Simulation summary

Compound, Space group, System, Functional, Remark, Result
CoNiSi₄ (cobalt nickel silicide), R3̄m, "(112̄0) surface, film thickness 5.7 Å", GGA-PBEsol, -, mean distance to the closest neighbouring atom 2.291 Å; geometric slab thickness excluding atomic radii 3.828 Å; shortest interatomic distance 2.274 Å
TiPtSe₄ (titanium platinum selenide), P3̄m1, "neutral selenium vacancy (site 2 of 4), calculated in a cell of 36 atoms", PBE+D3(BJ), -, mean radial displacement of the defect's first coordination shell (positive outward) -0.038 Å; maximum host-atom displacement 0.064 Å
CuPt-ordered InP₀.₅As₀.₅, R3m, "(112̄0) surface, film thickness 4.2 Å", GGA-PBE, -, electron affinity 3.60 eV
WMoS₃Se, P3m1, "bismuth-for-sulfur substitution (site 2 of 3), 8.33% Bi-doped", HSE06, -, calculated largest energy gap near the Fermi level 0.933 eV; calculated E_LUMO − E_HOMO 0.000 eV
Os₃Sn₁₅O₁₄ (osmium tin oxide), Cm, "neutral oxygen vacancy (site 6 of 10), calculated in a cell of 32 atoms", HSE06@PBE, -, calculated largest energy gap near the Fermi level 2.120 eV; calculated E_LUMO − E_HOMO 2.120 eV
CaCdF₄ (calcium cadmium fluoride), C2/m, "(100) surface, film thickness 12.5 Å", HSE06@PBE, -, ionization potential (IP) 9.70 eV
cubic perovskite strontium metasilicate, -, "neutral strontium vacancy, calculated in a cell of 40 atoms", PBEsol+D3(BJ), -, calculated largest energy gap near the Fermi level 2.865 eV; calculated E_LUMO − E_HOMO 0.000 eV
PdNiGe, P3m1, -, PET-OMat-S (machine-learned potential), -, V/N 14.1 Å3/atom
GeBiSbTe4, R3m, "sheet, 2 layers", r²SCAN+rVV10, doubtful, electron affinity 4.26 eV
fluorite-type CoSi2, Fm-3m, "neutral Si vacancy, 24-atom cell, Co-rich", PW91, doubtful: it includes the strain energy of another functional's geometry, E_f 1.63 eV
MnGaGe (manganese gallium germanide), P4/nmm, "(100) surface, film thickness 3.9 Å", r²SCAN, doubtful: it includes the strain energy of another functional's geometry, surface energy per unit area 1.01 J/m^2
TiSSe, P63mc, "sheet, 4 layers", LDA, -, average DOS within approximately ±0.2 eV of the Fermi level 0.276 states/eV per atom